Calculated properties

gaseous WO2Br, 10 Pa in 100 Pa of N2 / unimolecular rate theory on r²SCAN-D4//PBE0-D3(BJ) (remark: the same calculation in ωB97M-V missed its lab check on main-group rates) / lg(k_upper / s⁻¹) at 100 °C, one-step unimolecular decomposition, sum over channels: -44.6 / lg(k_upper / s⁻¹) at 200 °C, one-step unimolecular decomposition, sum over channels: -32.5 / lg(k_upper / s⁻¹) at 300 °C, one-step unimolecular decomposition, sum over channels: -24.7 / lg(k_upper / s⁻¹) at 400 °C, one-step unimolecular decomposition, sum over channels: -19.3
Co adatom on a free-standing 1H-WSe₂ monolayer with two neighbouring V_Se2 column vacancies, top and bottom Se missing in each, where it lands, in a periodic sheet of 77 atoms / r²SCAN+rVV10 / absolute HOMO level on the vacuum scale, atom side: -5.10 eV / LUMO energy referenced to vacuum at the atom-bearing face: -4.51 eV
amorphous Si₃N₄ with 4.3×10¹⁴ cm⁻² NH₂ and 4.3×10¹⁴ cm⁻² NH, reaction C2F3O2* + H2O → CF3COOH + OH* at a full inhibitor layer of CF3COOH (bound by CF3COOH + NH2* → C2O2F3* + NH3; 3.4 per nm²), 1.16 nm² cell, gas at 10 Pa / transition-state theory on ωB97M-V//r²SCAN+rVV10 (remark: r2SCAN+rVV10 missed its lab check on layers' densities and losses; a higher saddle may lie on the way; its edge-sharing tetrahedra may be unusually reactive; one patch of a glass that a learned potential made; the loss may only thin the layer; the slab has a lower form) / log10(r_net / s⁻¹) per site at 150 °C, competing reactions neglected: -2.9 / log10(r_net / s⁻¹) per site at 250 °C, competing reactions neglected: -2.3 / log10(r_net / s⁻¹) per site at 350 °C, competing reactions neglected: -1.9 / log10(r_net / s⁻¹) per site at 450 °C, competing reactions neglected: -1.6
MoCl₄* → MoCl₃* + Cl* on Mo(110) precovered with 10.7 O/nm², 1.12 nm² cell / r²SCAN+rVV10//rev-vdW-DF2 (remark: the same calculation in rev-vdW-DF2 missed its lab check on clean surfaces' barriers; it may split as it lands; a ligand has nearly left the adsorbed molecule; the layer has a lower arrangement that the search missed) / activation energy from the adsorbed reactant: 0.04 eV
aqueous equilibrium [Au(SO3)(H2O)]⁻ + SO3²⁻ ⇌ [Au(SO3)2]³⁻ + H2O, ligand, in any protonation state: sulfite / r²SCAN-D4/SMD//B3LYP-D4 with no outer waters (remark: the same calculation in ωB97M-V/SMD missed its lab check; the method's mean absolute error on like measurements is 8.8 log units) / log10 of the complex formation constant at 25 °C: 17.8
gas-phase reaction Rh(acac)(cod) → Rh(acac) + cod, acac: acetylacetonate, cod: 1,5-cyclooctadiene / a collision-limit estimate on ωB97M(2)//PBE0-D3(BJ) with Lindemann falloff (remark: not checked against measurements; a ground state's spin is unsure) / log10 of an upper bound on the rate constant in s⁻¹ at 300 °C, in 100 Pa of N₂: -15.7
a-In-Zn-O (cation ratio In:Zn = 1:5), Zn atom (bonded to 3 O; to 4 O without the defect; 2.49 Å from the defect) at an O vacancy (charge 0; the missing O was bonded to 4 Zn; nearest metals Zn at 1.4 Å, Zn at 1.7 Å, Zn at 2.1 Å, Zn at 2.5 Å and Zn at 3.6 Å) / HSE06 on r²SCAN geometries (remark: such values missed their lab check; a learned potential made the glass) / C_Q(⁶⁷Zn): 47.0 MHz
perovskite modification of BaTiO₃, (111) film at +2% biaxial strain, space group Cm, pseudocubic axes a ≤ b ≤ c, single domain at 0 K and fixed strain / r²SCAN+rVV10 with PBEsol's Born charges and ε∞ (remark: this method missed its lab check; the cell is polar, so this may be a frozen ferroelectric's response; r2SCAN+rVV10 missed a lab check of how strain shifts anatase's soft mode) / induced out-of-plane polarisation at a field of 1 MV/cm, in the softer sense: 2.99 μC/cm2 / stored energy density at an out-of-plane field of 1 MV/cm in the softer direction: 1.49 J/cm³